First-principles data

HSE06 on r2SCAN geometries predicts that an O atom (bonded to 2 In and 1 Zn at 1.89 to 2.11 Å) in low-density amorphous structure of InGaZnO4 at 4.75 grams per cubic centimetre (no defects, quench #5) (remark: such values missed their lab check; a learned potential made the glass) has an oxygen-17 quadrupolar coupling C_Q of 5.54 MHz.